Computed values

[r²SCAN+U+rVV10] Br2CuFK (P2_1/m, monoclinic): formation energy = -1.47 eV/atom
[r2SCAN meta-GGA] Rh4Sc3Zr (R-3m, rhombohedral): formation energy = -1.01 eV/atom